We ran r²SCAN-D4//ωB97X-D3(BJ) on gaseous SiCl (name: chlorosilylidyne radical) (remark: not checked against measurements) and found that its ionisation energy (vertical) is 7.58 eV, its EA_v is 1.21 eV and its anion vertical electron detachment energy (VEDE) is 1.52 eV.
We ran ωB97M-V//ωB97X-D3(BJ) on gaseous ZrHCl (name: chlorohydridozirconium) (remark: not checked against measurements) and found that its ionisation energy (vertical) is 7.17 eV, its AIE is 7.01 eV, its EA_v is 0.95 eV, its EA_ad is 1.12 eV and its anion vertical electron detachment energy (VEDE) is 1.24 eV.
When gaseous ScMe2 (name: dimethylscandium) is calculated with PBE0-D3(BJ)//ωB97X-D3(BJ) (remark: not checked against measurements), the ionisation energy (vertical) is 6.15 eV, the AIE is 6.02 eV, the EA_v is 0.62 eV, the EA_ad is 0.66 eV and the anion vertical electron detachment energy (VEDE) is 0.66 eV.
We ran CCSD(T)//ωB97X-D3(BJ) on gaseous WF5Cl (name: chloropentafluorotungsten) (remark: not checked against measurements) and found that its ionisation energy (vertical) is 12.92 eV, its AIE is 11.64 eV, its EA_v is 3.06 eV, its EA_ad is 3.50 eV and its anion vertical electron detachment energy (VEDE) is 3.87 eV.
When gaseous Cu(OH) (name: hydroxocopper) is calculated with r²SCAN-D4//ωB97X-D3(BJ) (remark: not checked against measurements), the ionisation energy (vertical) is 9.14 eV, the AIE is 9.13 eV, the EA_v is 1.16 eV, the EA_ad is 1.17 eV and the anion vertical electron detachment energy (VEDE) is 1.28 eV.
We ran ωB97M-V//ωB97X-D3(BJ) on gaseous PH(NMe2) (name: (dimethylamido)hydridophosphorus) (remark: not checked against measurements) and found that its ionisation energy (vertical) is 6.79 eV, its AIE is 6.64 eV, its EA_v is 0.11 eV, its EA_ad is 0.73 eV and its anion vertical electron detachment energy (VEDE) is 1.18 eV.
We ran r²SCAN-D4//ωB97X-D3(BJ) on gaseous SiHEt3 (name: triethylsilane) (remark: not checked against measurements) and found that its ionisation energy (vertical) is 9.30 eV and its AIE is 8.63 eV.
We ran B2GP-PLYP-D3(BJ)//ωB97X-D3(BJ) on gaseous EtOH (name: ethanol) and found that its ionisation energy (vertical) is 10.77 eV and its AIE is 10.20 eV.
We ran PBE0-D3(BJ)//ωB97X-D3(BJ) on gaseous Si3Cl8 (name: octachlorotrisilane) and found that its ionisation energy (vertical) is 9.68 eV and its AIE is 9.21 eV.
When gaseous BHCl2 (name: dichloroborane) is calculated with CCSD(T)//ωB97X-D3(BJ), the ionisation energy (vertical) is 12.03 eV and the AIE is 11.46 eV.
We ran r²SCAN-D4//ωB97X-D3(BJ) on gaseous IrH2F (name: fluorodihydridoiridium) (remark: not checked against measurements) and found that its ionisation energy (vertical) is 9.45 eV, its AIE is 9.37 eV, its EA_v is 1.07 eV, its EA_ad is 2.28 eV and its anion vertical electron detachment energy (VEDE) is 2.48 eV.
We ran B2GP-PLYP-D3(BJ)//ωB97X-D3(BJ) on gaseous ScI2(OH) (name: hydroxodiiodoscandium) (remark: not checked against measurements) and found that its ionisation energy (vertical) is 9.30 eV, its adiabatic IP (cation undergoes rearrangement) is 8.88 eV and its EA_ad is 1.46 eV.